Na2Li2SnO4 (space group C2/m), +3% uniaxial strain along [100], other dimensions held by LDA → E_strained − E_unstrained 4.027 meV atom⁻¹, uniaxial normal stress (compression negative) 3.635 GPa
Ta2Co (space group I4/mcm, #140), biaxial ε_∥ = -2%, (110) plane by r2SCAN (remark: doubtful: the average over energy may be far from the value at the Fermi level itself, and can even change the other way) → D(E) averaged from about 0.2 eV below to about 0.2 eV above E_F 0.801 states/eV per atom
Ca3Nb2O8 (space group C2/m, #12) by PET-OMat-S+D3(BJ) (machine-learned potential) (remark: without LO-TO splitting) → ω_max(Γ) 871 cm⁻¹
ordered Ba0.25Sr0.75O (space group Pm-3m, #221), biaxial ε_∥ = +1%, (001) plane by PBEsol → E_strained − E_unstrained 1.830 meV atom⁻¹, average in-plane stress (tensile positive) 1.754 GPa
CdCoNiPb (space group F-43m) by LAK → net spin moment 0.5 μB per atom
chalcopyrite AgGaTe2, under uniaxial strain of -0.75% in the [110] direction by PBEsol (remark: without LO-TO splitting) → ω_max(Γ) 201 cm⁻¹
Na2In2TeSe3 (space group C2, #5) by PBEsol (remark: without LO-TO splitting) → ω_max(Γ) 211 cm⁻¹
zinc-blende HgTe, biaxial ε_∥ = +2.4%, (001) plane by SOGGA → softest optical mode frequency at q = 0 (negative if unstable) 105.6 cm⁻¹
In2Ga2AlP5 (space group Imm2, #44) by PET-OMAD-S (machine-learned potential) → bulk modulus 73 GPa
Bi2O2Se (space group I4/mmm, #139), sheared by +3% between the [001] and [110] axes by PET-MAD-S 1.6 (machine-learned potential) (remark: without LO-TO splitting) → ω_max(Γ) 428 cm⁻¹
Ba6Te2S3Se (space group C2, #5) by PBEsol → hole conductivity effective mass (directional harmonic mean) 0.506 m_e, G_H 21.91 GPa, E_VRH 55.30 GPa, ν (Hill average) 0.262, polycrystalline longitudinal sound velocity 3.732 km/s
Co2PdPt5 (space group I4/mmm, #139), under uniaxial strain of +2.4% in the [001] direction by r2SCAN → volume 15 Å³ per atom